Calculated properties

CePdCd (P-62m); DFT (r2SCAN); 4d-projected electron count per Cd site in the occupied bands: 9.9; centre of gravity of the occupied Cd 4d states with respect to the Fermi energy: -8.99 eV
Sc₃CoGe₃ (C2/m, monoclinic); DFT (r2SCAN); 3d-projected electron count per Sc site in the occupied bands: 1.9; centre of gravity of the occupied Sc 3d states with respect to the Fermi energy: -1.85 eV; 3d-projected electron count per Co site in the occupied bands: 8.0; centre of gravity of the occupied Co 3d states with respect to the Fermi energy: -1.87 eV; 4s-projected electron count per Ge site in the occupied bands: 1.4; centre of gravity of the occupied Ge 4s states with respect to the Fermi energy: -9.02 eV
PdCuAl₃ (P3m1, trigonal); DFT (r2SCAN); 4d-projected electron count per Pd site in the occupied bands: 9.3; centre of gravity of the occupied Pd 4d states with respect to the Fermi energy: -4.85 eV; 3d-projected electron count per Cu site in the occupied bands: 9.7; centre of gravity of the occupied Cu 3d states with respect to the Fermi energy: -4.32 eV; 3p-projected electron count per Al site in the occupied bands: 2.3; centre of gravity of the occupied Al 3p states with respect to the Fermi energy: -4.09 eV
kuramite Cu₃SnS₄; DFT (r2SCAN); 3d-projected electron count per Cu site in the occupied bands: 9.6; centre of gravity of the occupied Cu 3d states with respect to the Fermi energy: -2.15 eV; 5s-projected electron count per Sn site in the occupied bands: 1.3; centre of gravity of the occupied Sn 5s states with respect to the Fermi energy: -8.69 eV; 5p-projected electron count per Sn site in the occupied bands: 2.0; 3p-projected electron count per S site in the occupied bands: 4.8
RbKCo₂Br₆ (C2/c, monoclinic); r2SCAN+U+rVV10; 4p-projected electron count per Br site in the occupied bands: 5.6; occupied Br 4p band center relative to the valence band maximum: -1.37 eV
Ca3Ni6IrB2 (R-3m); DFT (r2SCAN); 3d-projected electron count per Ni site in the occupied bands: 8.9; centre of gravity of the occupied Ni 3d states with respect to the Fermi energy: -1.94 eV; 5d-projected electron count per Ir site in the occupied bands: 8.5; centre of gravity of the occupied Ir 5d states with respect to the Fermi energy: -2.17 eV; 2p-projected electron count per B site in the occupied bands: 2.8; centre of gravity of the occupied B 2p states with respect to the Fermi energy: -4.17 eV
ZrTi₂Co₉ (R-3m, rhombohedral); DFT (r2SCAN); 4d-projected electron count per Zr site in the occupied bands: 3.2; centre of gravity of the occupied Zr 4d states with respect to the Fermi energy: -2.74 eV; 3d-projected electron count per Ti site in the occupied bands: 2.9; centre of gravity of the occupied Ti 3d states with respect to the Fermi energy: -2.24 eV; 3d-projected electron count per Co site in the occupied bands: 7.8; centre of gravity of the occupied Co 3d states with respect to the Fermi energy: -2.85 eV
titanium (Cmcm, orthorhombic); DFT (r2SCAN); 3d-projected electron count per Ti site in the occupied bands: 3.0; centre of gravity of the occupied Ti 3d states with respect to the Fermi energy: -1.27 eV